Within r2SCAN meta-GGA, SnGa₇Ba₂ in No. 115 is found to have a D(E) averaged from about 0.2 eV below to about 0.2 eV above EF of 0.252 states/eV per atom. Sn₂GePb in No. 122 (+1.5% uniaxial strain along [001]) was studied in r2SCAN meta-GGA, where its D(E) averaged from about 0.2 eV below to about 0.2 eV above EF equals 0.081 states/eV per atom, its E_strained − E_unstrained equals 0.943 meV/atom and its σ_uniaxial (tensile > 0) equals 0.647 GPa. CoLa₂MgC in No. 123 was studied in PBEsol+DMFT, where its maximum long-time d-shell magnetic moment in the paramagnetic phase equals 0.236 μ_B, its instantaneous d-shell moment (maximum over sites) equals 1.526 μ_B and its m*/m_band equals 1.194. Within DFT (PBEsol), Yb₃LiK₂S₆ in No. 12 is found to have a formation energy from the elements of -1.60 eV atom⁻¹.